compound & system & theory & avg. Cu-F bond length, deposit–substrate [Å] \\
\hline
F adatom on fcc Cu(100), one per surface cell & slab supercell with a 102 Å² surface area per side & DFT-r2SCAN & 1.95 \\